DFT results

PBEsol predicts that wurtzite GaAs (+1.5% biaxial strain in the (0001) plane, other dimensions held) has a ⟨dNN⟩ of 2.486 angstrom, a distance from gallium to the closest atom in its first coordination shell of 2.486 angstrom and a longest Ga bond length in the first coordination shell of 2.489 angstrom.